compound & space group & case & method & defect formation energy [eV] \\
\hline
Cd3 Hg3 Se1 Te5 & Pmm2, no. 25 & neutral selenium-on-mercury antisite defect (Se$_\text{Hg}$) (site 2 of 3), 24-atom supercell, referenced to the pure elements & SevenNet-l3i5 (machine-learned potential) & 0.97 \\